Simulation summary

manganese [Cmcm, orthorhombic], (001) surface plane, slab thickness = 13.1 Å by GGA-PBEsol (remark: doubtful) -> electron work function 4.9 eV; vs measured: Mn (I-43m): work function 4 eV
AgPd3Zn2Si4 [C2, monoclinic] by r²SCAN -> S-wave velocity of the polycrystalline material 2.501 km/s, θ_D from the mean sound velocity 328.9 K
Be2Zn3SSe4 [I-4m2, tetragonal], neutral zinc antisite on the sulfur site, 50-atom cell, chemical potentials of the pure elements by GGA-PBEsol -> ΔE_f 5.1 eV
TiNb5C2N4 [P1, triclinic], oxygen dopant on a carbon site (next to 6 Nb), 1 in every 8 substituted by r2SCAN+D3(BJ)-ATM -> average DOS within approximately ±0.4 eV of the Fermi level 0.367 states/eV per atom
2H-NbS2 [P63/mmc], Ge substituting for S, 25% Ge by PBEsol+DMFT -> largest long-lived d-shell local moment in the paramagnetic state 0.101 Bohr magnetons, max. d-shell μ_inst 1.714 Bohr magnetons
LaRu2Ge2 [I4/mmm], (100) surface, 8.5 Å film by r2SCAN+SOC -> electron work function 4.1 eV
V5W4Cr [P4/mmm, tetragonal], (110) surface plane, slab thickness = 8.5 Å by vdW-DF-cx (remark: doubtful: it includes the strain energy of another functional's geometry) -> surface energy γ 3.4 J m⁻²
B2S2O9 [C2, monoclinic], two-dimensional structure, 2-layer slab by HSE06+D3 -> conduction band minimum below the vacuum level 1.6 eV
In2Al [C2/c, monoclinic], germanium dopant on an aluminum site, 1 in every 8 substituted by r²SCAN -> average DOS within approximately ±0.4 eV of the Fermi level 0.404 states/eV per atom
MnFeAl [I4mm, tetragonal] by DFT-LDA -> average DOS within approximately ±0.2 eV of the Fermi level 1.125 states/eV per atom, mean carrier speed at the Fermi energy 1.430 10⁵ m/s, maximum local spin moment 0.000 Bohr magnetons
La3Zn2Ga [Cmmm, orthorhombic], neutral gallium vacancy, cell size N_atoms = 24 by GGA-PBEsol -> average DOS within approximately ±0.4 eV of the Fermi level 0.971 states/eV per atom
Ti3SiO8 [Pm, monoclinic], neutral titanium vacancy (site 1 of 3), cell size N_atoms = 24 by GGA-PBEsol -> calculated maximum bandgap in the neighbourhood of the Fermi energy 2.367 eV, calculated occupied-unoccupied gap 0.000 eV
Mg2PbS3 [P-3m1, trigonal] by HSE -> calculated band-gap energy 1.9 eV
BaZnGe, (11-20) slab, with a thickness of about 9 Å by r²SCAN -> conduction band minimum below the vacuum level 2.9 eV
Ga2PbBr6 [R3, rhombohedral], neutral interstitial copper atom, 36-atom cell, chemical potentials of the pure elements by r2SCAN+rVV10 -> ΔE_f 2.5 eV
Fe4CoAl2 [R-3m], (0001) surface, 5.8 Å film by HISS -> net magnetization 1.8 μB per atom
SiGeO4 [Cmmm, orthorhombic], neutral germanium vacancy, 24-atom cell, chemical potentials of the pure elements by GGA-PBEsol -> ΔE_f 10.9 eV
strontium lutetium oxide [Cmcm, orthorhombic], indium dopant on a strontium site, 1 in every 4 substituted by mBEEF (remark: doubtful: it includes the strain energy of another functional's geometry) -> substitution energy E_sub 4.9 eV
cubic gadolinia, vanadium dopant on a gadolinium site (site 2 of 2), 1 in every 16 substituted by r2SCAN0 (remark: doubtful) -> calculated maximum bandgap in the neighbourhood of the Fermi energy 4.892 eV; vs measured: undoped Gd2O3 (Ia-3): band gap 5.3 eV (approximate)
face-centered cubic gold, (11-20) surface plane, slab thickness = 10.3 Å by TM -> electron work function 4.9 eV; vs measured: Au (Fm-3m): work function 5.1 eV (photoelectric)
CaScSe2 [R-3m], (10-10) surface, 3.4 Å film by r²SCAN -> average nearest-neighbour interatomic distance 2.638 Å, z_max − z_min of the slab's atomic positions 3.549 Å, minimum nearest-neighbour distance 2.436 Å
InAl8 [I4/mmm, tetragonal], (001) surface plane, slab thickness = 8.0 Å by vdW-DF2 (remark: doubtful: it includes the strain energy of another functional's geometry) -> surface energy γ 0.4 J m⁻²
PdIn [Pm-3m, cubic], tin dopant on a palladium site, 1 in every 16 substituted by r2SCAN+rVV10 -> substitution energy E_sub 2.6 eV
HfTi2Te6, vanadium dopant on a titanium site in a sheet, 1 in every 8 substituted by HSE (remark: doubtful) -> substitution energy E_sub 0.6 eV